Calculated properties

PBEsol on HSE06 geometries run on bixbyite In₂O₃ (space group Ia3̄), defect pair of Zn replacing In and Hf replacing In, charge +1, spin 1/2, on the In site with 6 O at a mean 2.19 Å and the In site with 6 O at a mean 2.19 Å, about C1 symmetry, nucleus: O with 1 Zn at 2.08 Å and 3 In at 2.24 to 2.43 Å, with the most spin (remark: a lower, rearranged state exists) finished: ¹⁷O isotropic hyperfine coupling constant = -25.3 MHz, ¹⁷O anisotropic hfi parameter (A∥ − a)/2 = -51.8 MHz, nuclear quadrupole coupling constant of ¹⁷O = -6.25 MHz, spin density integrated over the atom's Voronoi cell = 0.343 electrons
HSE06 ΔSCF on r²SCAN+rVV10 geometries run on aminated m-HfO₂(001) surface with bridging NH₂ and bridging OH coverages of 3.8 and 3.8 nm⁻², respectively, Sn atom (in C8H25N4Sn; bonded to 4 N, and to N of the surface) of reacted Sn(NMe2)4 (turned into C8H25N4Sn (with H from the slab, on Hf and N)), coverage 0.95 per nm² (remark: not checked against measurements; the surface is metastable, as it has a lower form; other products may be lower) finished: ΔBE of Sn 3d5/2 vs. 4-fold N-coordinated Sn in gas-phase Sn(N(CH3)2)4 = -0.79 eV
r²SCAN run on amorphous ternary oxide containing indium and zinc in a mole ratio of 1 to 1, H atom (of a hydroxyl; nearest O at 0.991 and 1.66 Å; its O has Zn at 1.98 Å (which has 3 O), In at 2.30 Å (6 O), Zn at 2.40 Å (5 O)) at interstitial H (charge -1; as a hydroxyl; nearest metals Zn at 2.3 Å, In at 2.5 Å, Zn at 2.5 Å, Zn at 2.7 Å and In at 3.0 Å) (remark: such values missed their lab check, which had only other elements; a learned potential made the glass; it may ionize in a larger cell; metals trap two of the electrons, and in HSE06 such forms are almost never as stable as charge +1; includes a lasting rearrangement of the glass) finished: ²H C_Q = 0.210 MHz, EFG tensor asymmetry = 0.13
PBEsol ΔSCF on r²SCAN+rVV10 geometries run on bare hexagonal La2O3(0001), Si atom (in ClH2Si; bonded to 2 H and Cl, and to O of the surface) of reacted SiH2Cl2 (split into ClH2Si (on La and O) and Cl (on La)), coverage 0.83 per nm² (remark: its lab check passed, but had no case like this; other products may be lower; a little less sure, as it converged slowly) finished: Si 2p3/2 core-level binding energy (CLBE, from the surface's pre-adsorption vacuum level, aligned to one measured peak) = 106.31 eV